Computed values

one-shot HSE06 on r2SCAN+rVV10 orbitals and geometries predicts that a vacuum-separated ZrO2 (001) slab containing 6 cation planes and constructed from the nonpolar orthorhombic structure (space group Pbcn) (indexed on a 5.0 × 5.6 × 5.2 Å cell, with 2 H2O taken up on each face per 28 Å² cell) (remark: not checked against measurements; the Pbcn crystal isn't quite a minimum; it may have no barrier to the lower form; only metastable) has an E − E_ref (ref.: bulk monoclinic P21/c with isolated H2O at 0 K) of 70.3 meV per cation.
one-shot HSE06 on r2SCAN+rVV10 orbitals and geometries gives a free-standing (111) film of 5 cation layers cut from monoclinic (P21/c) HfO2 (with 4 H2O taken up on each face per 49 Å² cell) (remark: not checked against measurements) an E − E_ref (ref.: bulk monoclinic P21/c with isolated H2O at 0 K) of -19.5 meV per cation.
LDA on r2SCAN+rVV10 geometries gives a slab model of the monoclinic Hf0.5Zr0.5O2 (110) surface (P21/c, free-standing, 8 cation layers) (Hf and Zr in alternate planes, with 5 H2O taken up on each face per 38 Å² cell) (remark: not checked against measurements) an E − E_ref (ref.: bulk monoclinic P21/c with isolated H2O at 0 K) of -444.4 meV per cation and a parent-crystal ΔE vs. bulk monoclinic (P21/c) of 0.3 meV per cation.